Computed values

At the HSE06 with spin-orbit coupling level, Sn2Te5 (tin telluride) (C2/m, #12) shows an E_g,dir − E_g (HSE06+SOC) of 0.23 eV and a HSE06 band gap reduction due to spin-orbit coupling of 0.09 eV.

According to HSE06 with spin-orbit coupling, CuGe12P3Si16 (P1, #1) has an E_g,dir − E_g (HSE06+SOC) of 0.21 eV and a HSE06 band gap reduction due to spin-orbit coupling of 0.02 eV.

According to HSE06 with spin-orbit coupling, LiCaSb (Pnma) has an E_g,dir − E_g (HSE06+SOC) of 0.00 eV and a HSE06 band gap reduction due to spin-orbit coupling of 0.16 eV.

According to HSE06 with spin-orbit coupling, BaO6PdTe (P312, #149) has an E_g,dir − E_g (HSE06+SOC) of 0.00 eV and a HSE06 band gap reduction due to spin-orbit coupling of 0.05 eV.

According to HSE06 with spin-orbit coupling, AsBe2P3Sn2 (C2, #5) has an E_g,dir − E_g (HSE06+SOC) of 0.14 eV and a HSE06 band gap reduction due to spin-orbit coupling of 0.03 eV.

According to HSE06 with spin-orbit coupling, AgBiI4 (silver bismuth iodide) (Imma, #74) has an E_g,dir − E_g (HSE06+SOC) of 0.00 eV and a HSE06 band gap reduction due to spin-orbit coupling of 0.67 eV.

At the HSE06 with spin-orbit coupling level, NaBi3Se5 (sodium bismuth selenide) (C2/m, #12) shows an E_g,dir − E_g (HSE06+SOC) of 0.03 eV and a HSE06 band gap reduction due to spin-orbit coupling of 0.72 eV.

At the HSE06 with spin-orbit coupling level, AsIn3P2 (Cc, #9) shows an E_g,dir − E_g (HSE06+SOC) of 0.00 eV and a HSE06 band gap reduction due to spin-orbit coupling of 0.06 eV.

At the HSE06 with spin-orbit coupling level, wurtzite InSb (P6_3mc, #186) shows an E_g,dir − E_g (HSE06+SOC) of 0.00 eV and a HSE06 band gap reduction due to spin-orbit coupling of 0.26 eV.

At the HSE06 with spin-orbit coupling level, BiSeTe (C2/m, #12) shows an E_g,dir − E_g (HSE06+SOC) of 0.05 eV and a HSE06 band gap reduction due to spin-orbit coupling of 0.37 eV.

According to HSE06 with spin-orbit coupling, Cu2CdGeSe2S2 (Pmn21) has an E_g,dir − E_g (HSE06+SOC) of 0.00 eV and a HSE06 band gap reduction due to spin-orbit coupling of 0.02 eV.

At the HSE06 with spin-orbit coupling level, As3Ge2Mg2P (C2, #5) shows an E_g,dir − E_g (HSE06+SOC) of 0.00 eV and a HSE06 band gap reduction due to spin-orbit coupling of 0.04 eV.

According to HSE06 with spin-orbit coupling, CeTi2O6 (cerium titanium oxide) (C2/c, #15) has an E_g,dir − E_g (HSE06+SOC) of 0.00 eV and a HSE06 band gap reduction due to spin-orbit coupling of 0.12 eV.